Calculated properties

ScAlN2 in I41/amd | RPBE (remark: doubtful: it includes the strain energy of another functional's geometry) | formation energy per atom -1.25 eV atom⁻¹
B6P (boron subphosphide) in #166, neutral P vacancy, supercell of 28 atoms | r2SCAN+D3(BJ) | calculated largest energy gap near the Fermi level 0.426 eV | calculated E_gap (HOMO-LUMO) 0.426 eV [lab value: undoped B6P (R-3m): band gap = 3.3 eV (300 K, indirect)]
BiSb3Se4Te2 in #6, nanosheet, 1-layer slab | r²SCAN | IP 5.73 eV
chalcopyrite copper gallium diselenide, Cu-site Mg, 12.5% Mg substitution | r²SCAN | calculated largest energy gap near the Fermi level 0.499 eV | calculated E_gap (HOMO-LUMO) 0.000 eV [lab value: undoped CuGaSe2 (chalcopyrite, I-42d): band gap = 1.68 eV (300 K)]
Ag5CuSn2 intermetallic in #6, Sn-site In (site 2 of 2), 1 out of 8 | rev-vdW-DF2 | D(E) averaged from about 0.4 eV below to about 0.4 eV above E_F 0.258 states/eV per atom
ZrTiGe2Si2(100) surface in #5, film 4.4 angstroms in thickness | GGA-PBEsol | average nearest-neighbor distance 2.530 Å | slab thickness d between the centres of the outermost atoms 2.849 Å | minimum distance between any two atoms 2.494 Å
Sr2InPO6 in #225 | GGA-PBEsol | lattice parameter a 7.698 Å | mass density 6.073 g/cc | average nearest-neighbor distance 1.968 Å | minimum distance between any two atoms 1.728 Å
Na3Li5O4 (sodium lithium oxide) in #215 | MACE-MPA-0 (machine-learned potential) (remark: doubtful: the cell and its end members may not have kept one structure) | excess enthalpy over a mechanical mixture of Fm-3m Li2O and Fm-3m Na2O 121.3 meV atom⁻¹
CeB6 (cerium hexaboride) in #221, (111) surface, film 7.1 angstroms in thickness | DFT-LDA | calculated VBM–CBM gap 0.00 eV
Y4Sc2AlInN8 in #1 | GGA-PBE | mass density 5.471 g/cc | average nearest-neighbor distance 2.183 Å | lattice parameter a 5.740 Å | lattice parameter b 6.678 Å | length of lattice vector c 6.684 Å | mean interatomic distance between indium and its 6 nearest neighbouring atoms 2.419 Å
LaMnSi2 (lanthanum manganese silicide) in #63, (001) surface, film 8.0 angstroms in thickness | GGA-PBEsol | magnetic moment 0.56 μB per atom
Sr2H3I in #164, I-site S, 1 out of 4 | PBE+D3 (remark: doubtful: the moment doesn't fit the electron count, so bands are partly filled on this k-mesh) | total spin moment m_s of the cell 0.547 Bohr magnetons | maximum site-projected spin moment 0.096 Bohr magnetons
zinc-blende scandium nitride, neutral Li in an interstitial position, N-rich environment, 32 atoms per supercell | PET-OMat-S (machine-learned potential) | energy of formation -0.58 eV
LiBGeO4(100) surface in #82, film 9.0 angstroms in thickness | GGA-PBE (remark: doubtful: it includes the strain energy of another functional's geometry) | γ_surf 1.52 J/m2
WMoO6 in P4cc, V substituting for W, 1 in 4 | HSE03 (remark: doubtful) | total spin moment m_s of the cell 0.999 Bohr magnetons
SnSi5C6 in #146, C-site N (site 4 of 4), 1 out of 12 | MS2 (remark: doubtful: it includes the strain energy of another functional's geometry) | ΔE_sub 0.91 eV
MnIrGe2 in P6/mmm | MACE-MPA-0 (machine-learned potential) | elastic modulus C44 52.27 GPa | highest Γ-point phonon frequency of the simulation cell 245.6 cm-1 | ν_H 0.285 | polycrystalline longitudinal sound velocity 4.758 km/s | S-wave velocity of the polycrystalline material 2.611 km/s | θ_D from the mean sound velocity 342.0 K
InGa2AlSb3As in #8 | GGA-PBEsol (remark: doubtful: it includes the strain energy of another functional's geometry) | formation energy per atom -0.11 eV atom⁻¹
Si3Ge2Sn(11-20) surface in #156, H-passivated thin film, t = 6.0 Å | HSE06@PBE | electron affinity (EA) 3.00 eV
PdTaNbS6 in Cm, neutral H interstitial, 27-atom cell, from the pure elements | PET-OMat-S (machine-learned potential) (remark: doubtful: it includes the strain energy of another functional's geometry) | energy of formation 0.03 eV
MnO2 in P42nm | GGA-PBE | lattice parameter a 4.439 Å | length of lattice vector c 2.870 Å
NbW2Si6 (niobium tungsten silicide) in #69, (001) surface, film 13.7 angstroms in thickness | GGA-PBEsol | work function Φ 4.44 eV
ZnTe in P63mc, (10-10) surface, 3.7 Å film | GGA-PBEsol | electron affinity (EA) 3.50 eV [lab value: ZnTe (F-43m): electron affinity = 3.5 eV (approximate value)]
LaThW2B8 in Amm2 | GGA-PBEsol | calculated VBM–CBM gap 0.00 eV
Ga2ScN3 (gallium scandium nitride) in #186, neutral F in an interstitial position, supercell of 48 atoms | r2SCAN+D3(BJ)-ATM (remark: doubtful: the moment doesn't fit the electron count, so bands are partly filled on this k-mesh) | calculated largest energy gap near the Fermi level 2.686 eV | calculated E_gap (HOMO-LUMO) 0.000 eV
face-centered cubic palladium | r²SCAN | D(E) averaged from about 0.2 eV below to about 0.2 eV above E_F 1.991 states/eV per atom | average v_F 3.034 10⁵ m/s
Cd2SeSO8 in #6, Cd-site In (site 2 of 2), 1 out of 4 | PBE+D3(BJ) (remark: doubtful: it includes the strain energy of another functional's geometry) | ΔE_sub 0.46 eV
CdHgCl4 (cadmium mercury chloride) in #12, nanosheet, 1-layer slab | DFT-LDA | calculated min. direct gap 2.552 eV
Ga3AlN4 (gallium aluminum nitride) in #8, (010) surface, film 6.3 angstroms in thickness | GGA-PBEsol | electron affinity (EA) 3.89 eV
CoPdNi intermetallic in #156 | EAM (force field) | bulk modulus 160 GPa
Hg2Zn2Se2TeS in #160 | DFT-LDA | highest Γ-point phonon frequency of the simulation cell 298.3 cm-1
Zr3Ti2Si3 in P63/mcm, Ag substituting for Ti, 1 in 8 | r²SCAN | lattice parameter a 7.797 Å | length of lattice vector c 5.351 Å | mean distance between the dopant and its 8 nearest neighbours 2.792 Å | change in cell volume per atom 0.519 %